Computed values

| compound | symmetry | functional | formation enthalpy [eV/atom] |
|---|---|---|---|
| NaPb7S8 | Fm-3m | PBEsol | -0.58 |
| Zr3O4F4 | Cmmm | r2SCAN | -3.85 |
| TiNb2Ge2 | Cmmm | r2SCAN | -0.61 |
| BaSiSe3 | Cmc2_1 | r2SCAN+rVV10 | -1.33 |
| NaAsTe2 | R-3m | r2SCAN+rVV10 | -0.41 |
| KNa2BP2 | C2/m | r2SCANh | -0.49 |
| KBaScH6 | F-43m | r2SCAN+rVV10 | -0.43 |
| ordered In0.5Ga0.5S | C2/m | r2SCAN | -0.57 |